First-principles data

Crystal, System, Method, Remark, Mean travel of the anions relative to the cations [Å], Effective charge of an anion over its travel [e]
wurtzite Al0.67Sc0.33N containing 8.33 at.% indium relative to total cations, "no applied stress, one quasirandom Al28Sc16In4N48 supercell, single-domain homogeneous reversal by way of the h-BN-type structure", r2SCAN+rVV10, -, 1.088, -3.01
"HfO2 in the polar orthorhombic Pca2_1 structure with Zr replacing 75% of the cations, the dopants filling adjacent (001) cation planes of the polar phase in turn", "Zr24Hf8O64 cell at zero stress, coherent polarization reversal along the Pbcm pathway, O ions moving across the cation planes", r2SCAN+rVV10, -, 0.693, -2.03
polar orthorhombic (space group No. 29) Hf0.5Zr0.5O2 co-substituted with La (3.12% of cation sites) and Al (3.12% of cation sites) plus compensating O-site vacancies (1.56% of O sites), "0 GPa, one Hf15Zr15LaAlO63 quasirandom supercell, spatially uniform +P to −P switching, tetragonal pathway", r2SCAN+rVV10, the tetragonal structure is distorted, 0.516, -1.96
polar Pca2₁ phase of ZrO2 with 6.25 cat.% Ce, "zero stress, one Zr30Ce2O64 SQS supercell, coherent switching, oxygen moving across the cation planes, Pbcm pathway", r2SCAN+rVV10, -, 0.720, -2.03
wurtzite Al0.75Sc0.25N with Si on 6.25% of the cation sites and compensating vacancies on 2.08% of the cation sites, "stress-free, one quasi-random Al32Sc12Si3N48 cell, uniform polarization reversal through the layered hexagonal structure", r2SCAN+rVV10, -, 1.080, -3.01
wurtzite AlN containing 8.33 at.% indium relative to total cations, "(0001) epitaxial film, biaxial strain of -3%, alloy modelled by one Al44In4N48 SQS, spatially uniform P reversal passing through hexagonal BN-like layers", r2SCAN+rVV10, -, 1.302, -2.90
polar orthorhombic (Pca21) HfO2 with Al on 6.25% of the cation sites and compensating vacancies on 1.56% of the O sites, "(001) film at -3% biaxial strain, one quasi-random Hf30Al2O63 cell, uniform polarization reversal through the tetragonal structure", r2SCAN+rVV10, -, 0.529, -2.06
wurtzite GaN containing 16.7 at.% lutetium relative to total cations, "(0001) epitaxial film, biaxial strain of +3%, alloy modelled by one Ga40Lu8N48 SQS, spatially uniform P reversal passing through hexagonal BN-like layers", r2SCAN+rVV10, -, 1.103, -3.11
polar orthorhombic (Pca21) ZrO2 with Ca on 3.12% of the cation sites and compensating vacancies on 1.56% of the O sites, "stress-free, one quasi-random Zr31CaO63 cell, uniform polarization reversal with oxygen crossing the cation planes, through Pbcm", r2SCAN+rVV10, -, 0.705, -2.00
polar Pca2₁ phase of Hf0.5Zr0.5O2 with 6.25 cat.% Ti, "(001) film, 0% biaxial strain, Hf15Zr15Ti2O64 SQS cell, homogeneous polarization switching via the tetragonal phase", r2SCAN+rVV10, -, 0.566, -1.96
polar o-ZrO2 with 3.12% of the cations replaced by Sr and 1.56% of the O sites left vacant as compensation, "(111)-oriented film at -1% epitaxial strain, biaxial, one Zr31SrO63 special quasirandom structure, uniform switching in which polar layers become spacers and vice versa", r2SCAN+rVV10, -, 0.549, -1.97
polar o-ZrO2 co-doped with cation-site Y (6.25%) and anion-site F (3.12%), "0 GPa, one Zr30Y2O62F2 quasirandom supercell, spatially uniform +P to −P switching, tetragonal pathway", r2SCAN+rVV10, -, 0.560, -1.90
polar o-Hf0.5Zr0.5O2 with 3.12% of the cations replaced by Be and 1.56% of the O sites left vacant as compensation, "0 GPa, one Zr16Hf15BeO63 quasirandom supercell, spatially uniform +P to −P switching, tetragonal pathway", r2SCAN+rVV10, -, 0.501, -1.99
wurtzite AlN with Zn on 4.17% of the cation sites and Si on 4.17% of the cation sites, "stress-free, one quasi-random Al44Zn2Si2N48 cell, uniform polarization reversal through the layered hexagonal structure", r2SCAN+rVV10, -, 1.185, -2.97
polar orthorhombic (Pca21) HfO2 with Si on 6.25% of the cation sites, "(111) film at +1% biaxial strain, one quasi-random Hf30Si2O64 cell, uniform polarization reversal with oxygen crossing the cation planes, through Pbcm", r2SCAN+rVV10, -, 0.845, -2.05
wurtzite ZnO containing 8.33 at.% cadmium relative to total cations, "no applied stress, one quasirandom Zn44Cd4O48 supercell, single-domain homogeneous reversal by way of the h-BN-type structure", r2SCAN+rVV10, -, 1.251, -2.00
"ferroelectric orthorhombic phase of HfO2 with 50% Zr on cation sites, the dopants filling neighbouring cation layers perpendicular to [100] one after another", "Hf16Zr16O64 cell at zero stress, coherent polarization reversal along the Pbcm pathway, O ions moving across the cation planes", r2SCAN+rVV10, -, 0.690, -2.03
polar orthorhombic (Pca21) Hf0.5Zr0.5O2 with C on 3.12% of the cation sites, "stress-free, one quasi-random Zr16Hf15CO64 cell, uniform polarization reversal with the polar and spacer layers swapping roles", r2SCAN+rVV10, -, 0.510, -1.94
wurtzite GaN containing 33.3 at.% lutetium relative to total cations, "no applied stress, one quasirandom Ga32Lu16N48 supercell, single-domain homogeneous reversal by way of the h-BN-type structure", r2SCAN+rVV10, -, 1.183, -3.02
polar o-HfO2 co-doped with cation-site Y (12.5%) and anion-site F (6.25%), "all stresses relaxed to zero, one SQS model Hf28Y4O60F4, homogeneous (not domain-wall) switching with polar and spacer layers swapped", r2SCAN+rVV10, -, 0.551, -1.88
wurtzite AlN with Cr on 4.17% of the cation sites, "stress-free, one quasi-random Al46Cr2N48 cell, uniform polarization reversal through the layered hexagonal structure", r2SCAN+rVV10, -, 1.161, -2.98
polar Pca2₁ phase of ZrO2 with 6.25 cat.% Ge, "(001)-oriented film at -2% epitaxial strain, biaxial, one Zr30Ge2O64 special quasirandom structure, uniform switching in which polar layers become spacers and vice versa", r2SCAN+rVV10, -, 0.521, -2.01
polar orthorhombic (Pca21) Hf0.5Zr0.5O2, "(001) film at +1% biaxial strain, one quasi-random Hf16Zr16O64 cell, uniform polarization reversal through the tetragonal structure", r2SCAN+rVV10, -, 0.555, -1.92
wurtzite AlN with 8.33% Be on the cation sublattice and 8.33% O on the anion sublattice, "no applied stress, one quasirandom Al44Be4N44O4 supercell, single-domain homogeneous reversal by way of the h-BN-type structure", r2SCAN+rVV10, -, 1.187, -2.87
polar Pca2₁ phase of ZrO2 with 6.25 cat.% Ti, "(001)-oriented film at 0% epitaxial strain, biaxial, one Zr30Ti2O64 special quasirandom structure, uniform switching through the Pbcm phase, oxygen ions passing through the cation planes", r2SCAN+rVV10, -, 0.710, -2.02
polar orthorhombic (Pca21) HfO2 with Se on 6.25% of the anion sites, "σ = 0, Hf32O60Se4 cell, uniform +P → tetragonal → −P switching", r2SCAN+rVV10, "the tetragonal structure is no minimum here, so the path may pass by others", 0.745, -1.95
polar o-HfO2 with 3.12% of the cations replaced by Mg and 1.56% of the O sites left vacant as compensation, "(111) film, -1% biaxial strain, Hf31MgO63 SQS cell, homogeneous polarization switching via the tetragonal phase", r2SCAN+rVV10, -, 0.553, -1.95
polar o-Hf0.5Zr0.5O2 with 12.5% of the cations replaced by Lu and 3.12% of the O sites left vacant as compensation, "0 GPa, one Hf14Zr14Lu4O62 quasirandom supercell, spatially uniform +P to −P switching, tetragonal pathway", r2SCAN+rVV10, -, 0.408, -2.01
polar orthorhombic (space group No. 29) ZrO2 co-substituted with Gd (6.25% of cation sites) and Ti (3.12% of cation sites) plus compensating O-site vacancies (1.56% of O sites), "0 GPa, one Zr29Gd2TiO63 quasirandom supercell, spatially uniform +P to −P switching, tetragonal pathway", r2SCAN+rVV10, -, 0.520, -1.97
"HfO2:(Y,Ta) in the polar Pca2₁ phase, on 12.5% and 12.5% of cation sites respectively", "0 GPa, one Hf24Y4Ta4O64 quasirandom supercell, spatially uniform +P to −P switching, tetragonal pathway", r2SCAN+rVV10, -, 0.568, -1.96
polar o-HfO2 with 3.12% of the cations replaced by Sr and 1.56% of the O sites left vacant as compensation, "(111) film, +2% biaxial strain, Hf31SrO63 SQS cell, homogeneous polarization switching via the tetragonal phase", r2SCAN+rVV10, "the tetragonal structure is no minimum here, so the path may pass by others", 0.490, -1.94
polar orthorhombic (space group No. 29) HfO2 co-substituted with Y (3.12% of cation sites) and Gd (3.12% of cation sites) plus compensating O-site vacancies (1.56% of O sites), "zero stress, one Hf30YGdO63 SQS supercell, coherent switching, oxygen moving across the cation planes, Pbcm pathway", r2SCAN+rVV10, -, 0.700, -2.04